crystal	symmetry	method	result
ZrHfSiGe	Pmmm	GGA-PBE	DOS near EF (about ±0.2 eV) 0.409 states/eV per atom; mean magnitude of the group velocity on the Fermi surface 4.376 10⁵ m/s
Nb₃Mo₃RhAl	Pmm2	r2SCAN+rVV10	DOS near EF (about ±0.2 eV) 1.163 states/eV per atom